Calculated properties

Q: What does DFT-HSE06 give for Y3ScAl2In2N8 (#10) (remark: doubtful: it includes the strain energy of another functional's geometry)?
A: The energy of mixing ΔE_mix (reference states: Y3Sc3In2N8 and Y3Al3In2N8, both in space group P2/m) is 18.45 meV atom⁻¹.